Simulation summary

Crystal, Functional, Remark, Result
largely disordered LaOs on amorphous HfO2 with 7 O/nm² between them, r²SCAN, a learned potential made the glass; this method failed its lab check, EWF 3.619 eV
Ti3Hf deposited on a-HfO2, r²SCAN, a learned potential made the glass; this method failed a lab check: effective work function on HfO₂, EWF 3.487 eV
"crystalline IrNi deposited on a-Al2O3, interfacial oxygen 7 nm⁻²", r²SCAN, a learned potential made the glass; this method failed its lab check, EWF 6.272 eV
"largely disordered Ba deposited on a-HfSiO4, interfacial oxygen 7 nm⁻²", r²SCAN, a learned potential made the glass; this method failed its lab check, EWF 3.467 eV
crystalline Al on amorphous Al2O3, r²SCAN, a learned potential made the glass; this method failed its lab check, EWF 3.520 eV
Hf3Sc deposited on a-HfO2, r²SCAN, a learned potential made the glass; this method failed a lab check: effective work function on HfO₂, EWF 3.480 eV
crystalline Mo3VC4 deposited on a-ZrO2, r²SCAN, a learned potential made the glass; this method failed its lab check, EWF 4.372 eV
"crystalline HfVN2 deposited on a-ZrO2, interfacial oxygen 4.5 nm⁻²", r²SCAN, a learned potential made the glass; this method failed its lab check, EWF 4.488 eV
IrMo on amorphous SiO2, r²SCAN, a learned potential made the glass, EWF 4.358 eV; work function of the metal surface exposed by separating the interface 4.372 eV
"crystalline Nb3YN4 deposited on a-Al2O3, interfacial oxygen 7 nm⁻²", r²SCAN, a learned potential made the glass; this method failed its lab check, EWF 5.206 eV
"largely disordered BeZr deposited on a-ZrO2, interfacial oxygen 4.5 nm⁻²", r²SCAN, a learned potential made the glass; this method failed its lab check, EWF 3.543 eV
crystalline Mo on amorphous ZrO2 with 7 O/nm² between them, r²SCAN, a learned potential made the glass; this method failed its lab check, EWF 4.355 eV